Calculated properties

formula  space group  functional  result
Li3VSe4  P-43m  hybrid DFT (HSE06)  theoretical least direct gap 2.72 eV; theoretical band gap with spin-orbit coupling 2.43 eV
Ba2ZnN2  I4/mmm  DFT (r2SCAN)  net magnetic moment 0.0 μB/atom